HCO adsorbed on Ru(10-15) precovered with 1.8 acac per nm², 1.69 nm² cell, acac: acetylacetonate by rev-vdW-DF2 => minimum bond length from adsorbed-species carbon to surface ruthenium 1.94 Å, minimum bond length from adsorbed-species oxygen to surface ruthenium 2.08 Å, intramolecular C–H bond length of the adsorbed species 1.12 Å, intramolecular C–O bond length of the adsorbed species 1.28 Å
CCHCHCHC on Al/Ru-terminated RuAl(110) by rev-vdW-DF2 => minimum bond length from adsorbed-species carbon to surface ruthenium 1.99 Å, minimum bond length from adsorbed-species carbon to surface aluminum 2.23 Å, r$_{max}$(C–C), adsorbate-internal bonds 1.41 Å, r$_{max}$(C–H), adsorbate-internal bonds 1.10 Å